monoclinic Ga₂TeSSe (space group Cc) by r²SCAN+D4 (remark: doubtful: it includes the strain energy of another functional's geometry) => enthalpy of mixing ΔH_mix from the Cc end members Ga₂S₂Se and Ga₂Te₂Se 29.50 meV per atom